single Au atom adsorbed at a close-packed step of Rh(100) | RPBE (remark: the same calculation in r2SCAN+rVV10 missed its lab check on metal adatoms) | adsorption energy at the step foot, relative to the free atom (negative = bound) -2.956 eV
a single Ni adatom at a B step (with a triangular microfacet) of Au(111) | DFT-PBEsol (remark: the same calculation in r2SCAN+rVV10 missed its lab check on metal adatoms; the adatom is metastable, as it's lower once it enters or rearranges the surface) | adsorption energy at the step foot, relative to the free atom (negative = bound) -4.270 eV